DFT results

KTaF6 (Fm-3m) by PET-MAD-S 1.6+D3(BJ) (machine-learned potential) => ΔEf -3.50 eV/atom
K2PbS2O8 (R-3m) by PBEsol => ΔEf -1.78 eV/atom
ZnHg3S4 (Amm2), lattice fixed to that of ZnHg3Se4 by PBEsol (remark: without LO-TO splitting) => maximum zone-center phonon frequency (no LO-TO splitting) 251 cm-1
TiFe2In (Fm-3m) by PBEsol+DMFT => max. long-lived d moment (PM state) 0.561 μ_B, largest instantaneous d-shell moment m_inst 1.829 μ_B, quasiparticle mass enhancement 1.696
ZrTiHfN3 (Imm2), on the lattice of ZrTiNbN3 by PBEsol => ρ(300 K) 15.4 micro-ohm cm
Heusler GdPd2In, +2% (001) biaxial strain by PET-OMat-S (machine-learned potential) (remark: without LO-TO splitting) => maximum zone-center phonon frequency (no LO-TO splitting) 135 cm-1
Ta2W3Ru4 (P-3m1) by PBEsol => ΔEf 0.06 eV/atom
Nb3B4 (Immm), -2.4% biaxial strain in the (100) plane by HSE06 (remark: without LO-TO splitting) => maximum zone-center phonon frequency (no LO-TO splitting) 847 cm-1
RuPd5 (P-62m), uniaxial [11-20] strain of +1.5% by PBEsol => cell volume per atom 14.4 Å^3/atom
Ga4Al3PAs6 (R3m), lattice fixed to that of In4Al3PAs6 by MACE-MPA-0 (machine-learned potential) (remark: without LO-TO splitting) => maximum zone-center phonon frequency (no LO-TO splitting) 309 cm-1
NiAu (P4/nmm), under 2 GPa pressure by WC => magnetization M 0.25 μB/atom
magnesium aluminium oxide spinel (Fd-3m) by PBEsol => ΔEf -3.10 eV/atom [experimental value: formation enthalpy = -2315 kJ/mol (cubic)]